Calculated properties

- cubic ReAl₁₂ [Im3̄, cubic], DFT-r2SCAN optimised crystal structure: LAK ballistic-limit conductance per cross-sectional area, current crossing the (001) plane 0.300 ×10¹⁵ S/m², ballistic-limit conductance per cross-sectional area, current crossing the (110) plane 0.316 ×10¹⁵ S/m², ballistic-limit conductance per cross-sectional area, current crossing the (111) plane 0.314 ×10¹⁵ S/m²
- reaction PtBr(g) → Pt(g) + Br(g): PBE0-D3(BJ)//ωB97X-D3(BJ) (remark: not checked against measurements; a ground state's spin is unsure) BDE at 0 K 2.93 eV